Calculated properties

With GGA-PBEsol, we obtain for ClCsF6 [#166] a heat of formation of -1.32 eV/atom.

With r²SCAN+SOC, we obtain for F6LaW [#225] a heat of formation of -3.05 eV/atom.

With r²SCAN+SOC, we obtain for Al4As3InNP [#8] a heat of formation of -0.62 eV/atom.

With PET-OMat-S (machine-learned potential), we obtain for MoN6Ta5 [#189] a heat of formation of -1.08 eV/atom.